[DFT-r2SCAN] Cu₂AlGaO₄ (Imm2, no. 44): electron effective mass = 0.57 electron masses
[DFT-r2SCAN] Sc₃InGa₂N₆ (C2, no. 5): electron effective mass = 0.56 electron masses
[DFT-PBE] Al4P2AsSb (Cm) (remark: doubtful): electron effective mass = 0.33 electron masses
[mBJ] HgCd2SeTe2 (P3m1): electron effective mass = 0.09 electron masses
[SCAN] Ba₂HfZrO₆ (P4/mmm, no. 123), -2.4% biaxial strain parallel to (110), zero out-of-plane strain: electron effective mass = 0.49 electron masses
[mBJ] MgCdZn₄O₆ (P3m1, no. 156), +1.5% [1-100] uniaxial strain: electron effective mass = 0.48 electron masses
[DFT-PBEsol] MgInS₂I (P2/m, no. 10): electron effective mass = 0.18 electron masses
[MS2] Bi5SbSeTe8, sheet, -2% biaxial strain in its plane: electron effective mass = 0.12 electron masses
[PBE+rVV10L] Sr2ZrHfO6 (Fm-3m): electron effective mass = 0.49 electron masses
[DFT-r2SCAN] HfSiC2 (P63mc): electron effective mass = 0.31 electron masses
[DFT (LDA)] SI₂ (P4₂/mnm, no. 136): electron effective mass = 0.35 electron masses
[DFT-PBE] ordered In₀.₅Al₀.₅Sb (F-43m, no. 216): electron effective mass = 0.05 electron masses
[DFT-PBEsol] orthorhombic ZnGeN₂, [001], [010] shear strain component = +4.5%: electron effective mass = 0.18 electron masses
[DFT-PBEsol] YLu₂ScO₆ (R3, no. 146): electron effective mass = 0.51 electron masses
[DFT (LDA)] HfZrSn₂Se₈, 2D slab: electron effective mass = 0.52 electron masses
[rev-vdW-DF2] InBN₂ (Pmmn, no. 59): electron effective mass = 0.24 electron masses
[DFT-PBE] PbSiO₃ (R32, no. 155), using the PbGeO₃ cell parameters: electron effective mass = 0.39 electron masses
[GFN1-xTB (tight binding)] ZrSSe, 2D slab, in-plane strain: +2%, biaxial: electron effective mass = 1.21 electron masses
[DFT-PBEsol] cubic LaAlO3 (Pm-3m), -0.5% biaxial strain in the (001) plane: electron effective mass = 0.52 electron masses
[mBJ] Ba₃SrZr₂O₈ (Amm2, no. 38), [001] axis strained by +3%, remaining dimensions unchanged (remark: doubtful): electron effective mass = 0.65 electron masses
[DFT-r2SCAN] InAlN2 (R3m): electron effective mass = 0.16 electron masses
[DFT-PBE] ordered Mg₀.₁₂₅Zn₀.₈₇₅O (Pm, no. 6), -1.5% [001] uniaxial strain: electron effective mass = 0.18 electron masses
[GLLB-SC] Ba₄InNbO₈ (C2/m, no. 12), at p = 6 GPa (remark: doubtful): electron effective mass = 2.00 electron masses
[DFT-r2SCAN] Mg₅Zn₃S₄Se₄ (Cm, no. 8), using the Cd₅Zn₃S₄Se₄ cell parameters: electron effective mass = 0.21 electron masses